Simulation summary

When a sheet of VSnSe4 (+1% uniaxial strain along a shortest lattice vector) is calculated with PBEsol, the mean density of states in a window of roughly ±0.2 eV centred on EF is 0.472 states/eV per atom, the E(ε) − E(0) is 0.473 meV atom⁻¹ and the 2D uniaxial stress σ (positive in tension) is 0.388 N/m.
We ran PBE on B2 CoFe (Pm-3m) and found that its length of lattice vector a is 2.842 Å, its mass per unit volume is 8.307 g cm⁻³, its average nearest-neighbor distance ⟨dNN⟩ is 2.461 Å, its shortest Fe–neighbor distance in the first coordination shell is 2.461 Å and its distance from iron to the furthest atom in its first coordination sphere is 2.461 Å. Measurements on it find a = 2.86 Å (wairauite) and a density of 8.2 g/cm³ (wairauite).
We ran r2SCAN+D3(BJ) on a 2D sheet of ZrSnTe4 (zirconium tin telluride) and found that its mean density of states in a window of roughly ±0.2 eV centred on EF is 0.250 states/eV per atom.
When tetragonal ordered W0.5Mo0.5O3 (P4/mmm, No. 123) (at a pressure of 6 GPa) is calculated with PBE, the mean density of states in a window of roughly ±0.2 eV centred on EF is 0.099 states/eV per atom.